compound; case; functional; remark; result
a-SiO2 with 1.4 free OH/nm²; ligand transfer O* + TiF4 → O-TiF3* + F*, which hands F to a top Si atom (originally bonded to 4 O), 1.45 nm² surface cell; RPBE//r2SCAN+rVV10; "not checked against measurements; a higher saddle may lie on the way; one patch of a glass that a learned potential made; the barrier may be largely the molecule's release from another site; the site is in a strained three-membered ring; the surface is metastable, as it has a lower form"; "reaction barrier with respect to the adsorbed reactant 0.73 eV; apparent activation barrier relative to the separated reactants 0.72 eV; barrier height for the reverse reaction 1.56 eV"
hydrogen-passivated silicon (111) surface outside the reaction site; reaction Si2H6(g) → Si2H5* + H* (dissociative adsorption) at two neighbouring top atoms (bare Si and bare Si), 1.15 nm² surface cell; rev-vdW-DF2//r2SCAN+rVV10; "r2SCAN+rVV10 missed its lab check on barriers; the saddle may be that of another motion"; "activation energy with respect to the adsorbed reactant 0.07 eV; relative energy of the transition state (zero = separated reactants) -0.46 eV; reverse activation barrier Ea(rev) 2.18 eV; overall energy barrier (largest rise from any state to a later one) 0.07 eV"